Simulation summary

With rMS-RPBEl, we obtain for the point defect Al_V in AlB2-type B2V (substitution level 1/8) (remark: doubtful: it includes the strain energy of another functional's geometry) a substitution energy of 2.5 eV.